DFT results

α-cristobalite SiO2(101) with 4.9 single silanols per nm², etch step (*NH)2(*O)SiF + HF(g) + H2O(g) → (*NH)(*O)SiF2···*NH2 + H2O(g) (HF adding across the Si-N back bond, with H2O as the proton's relay; NH in place of two of the site's O neighbours), 1.63 nm² cell; ωB97M-V//r2SCAN+rVV10 with a CCSD(T) cluster correction (remark: not checked against measurements); co-adsorption energy of both molecules before reaction (negative if bound): -1.10 eV; reaction energy (from the separated reactants to the separated products): -0.25 eV; reaction energy (from the separated reactants to the adsorbed products, before desorption): -0.79 eV